DFT results

According to DFT (PBEsol), hexagonal Pt<sub>2</sub>Zn<sub>4</sub>AlSi in P-6m2, #187 has a C33 of 265.1 GPa, a C44 of 34.69 GPa, a Poisson's ratio ν<sub>H</sub> in the Hill approximation of 0.335, a polycrystalline longitudinal sound velocity of 4.699 km s⁻¹, an aggregate shear-wave velocity V<sub>S</sub> of 2.340 km s⁻¹ and a Debye temperature from elastic wave velocities of 316.6 K. At the DFT (PBEsol) level, hexagonal Ti<sub>6</sub>CoGa<sub>2</sub> in P-62m, #189 shows a C33 of 205.9 GPa, a C44 of 68.82 GPa and a Poisson's ratio ν<sub>H</sub> in the Hill approximation of 0.291. According to DFT (PBEsol), rhombohedral Cd<sub>3</sub>ZnSTe<sub>3</sub> in R3m, #160 has a C33 of 80.74 GPa, a C44 of 14.16 GPa, a Poisson's ratio ν<sub>H</sub> in the Hill approximation of 0.340, a polycrystalline longitudinal sound velocity of 3.487 km s⁻¹, an aggregate shear-wave velocity V<sub>S</sub> of 1.716 km s⁻¹ and a Debye temperature from elastic wave velocities of 184.5 K. At the AM05 level, hexagonal SrPt<sub>3</sub>Si<sub>2</sub> in P6/mmm, #191 shows a C33 of 307.5 GPa, a C44 of 63.50 GPa and a Poisson's ratio ν<sub>H</sub> in the Hill approximation of 0.341. At the DFT (PBEsol) level, hexagonal Mg<sub>2</sub>RuSn in P6<sub>3</sub>/mmc, #194 shows a C33 of 128.5 GPa, a C44 of 31.83 GPa, a Poisson's ratio ν<sub>H</sub> in the Hill approximation of 0.314, a polycrystalline longitudinal sound velocity of 4.958 km s⁻¹, an aggregate shear-wave velocity V<sub>S</sub> of 2.581 km s⁻¹ and a Debye temperature from elastic wave velocities of 321.9 K. At the r2SCAN meta-GGA level, tetragonal V<sub>8</sub>O in P4<sub>2</sub>/mnm, #136 shows a C33 of 335.0 GPa, a C44 of 53.26 GPa, a Poisson's ratio ν<sub>H</sub> in the Hill approximation of 0.351, a polycrystalline longitudinal sound velocity of 6.936 km s⁻¹, an aggregate shear-wave velocity V<sub>S</sub> of 3.324 km s⁻¹ and a Debye temperature from elastic wave velocities of 480.9 K. At the DFT (PBEsol) level, tetragonal Zr<sub>4</sub>AgZn in P4/mmm, #123 shows a C33 of 127.6 GPa, a C44 of 71.44 GPa, a Poisson's ratio ν<sub>H</sub> in the Hill approximation of 0.340, a polycrystalline longitudinal sound velocity of 4.687 km s⁻¹, an aggregate shear-wave velocity V<sub>S</sub> of 2.309 km s⁻¹ and a Debye temperature from elastic wave velocities of 283.9 K. At the DFT (PBEsol) level, rhombohedral Ga<sub>7</sub>N<sub>4</sub>P<sub>3</sub> in R3m, #160 shows a C33 of 264.8 GPa, a C44 of 57.48 GPa, a Poisson's ratio ν<sub>H</sub> in the Hill approximation of 0.273 and a Vickers hardness (empirical model) of 9.587 GPa. According to DFT (PBEsol), tetragonal PdNiSn<sub>4</sub> in P4/mmm, #123 has a C33 of 130.8 GPa, a C44 of 23.19 GPa, a Poisson's ratio ν<sub>H</sub> in the Hill approximation of 0.374, a polycrystalline longitudinal sound velocity of 3.896 km s⁻¹, an aggregate shear-wave velocity V<sub>S</sub> of 1.748 km s⁻¹ and a Debye temperature from elastic wave velocities of 212.5 K. At the DFT (PBEsol) level, rhombohedral Y<sub>2</sub>Pt<sub>6</sub>P in R-3m, #166 shows a C33 of 286.6 GPa, a C44 of 57.07 GPa, a Poisson's ratio ν<sub>H</sub> in the Hill approximation of 0.339, a polycrystalline longitudinal sound velocity of 4.405 km s⁻¹, an aggregate shear-wave velocity V<sub>S</sub> of 2.175 km s⁻¹ and a Debye temperature from elastic wave velocities of 282.4 K. At the DFT (PBEsol) level, tetragonal VHfTaC<sub>3</sub> in I4mm, #107 shows a C33 of 638.9 GPa, a C44 of 176.5 GPa, a Poisson's ratio ν<sub>H</sub> in the Hill approximation of 0.215, a polycrystalline longitudinal sound velocity of 7.022 km s⁻¹, an aggregate shear-wave velocity V<sub>S</sub> of 4.232 km s⁻¹ and a Debye temperature from elastic wave velocities of 631.9 K. According to HSE06 hybrid DFT, Ti<sub>4</sub>C<sub>3</sub>Ge MAX phase has a C33 of 394.3 GPa, a C44 of 162.7 GPa and a Poisson's ratio ν<sub>H</sub> in the Hill approximation of 0.194.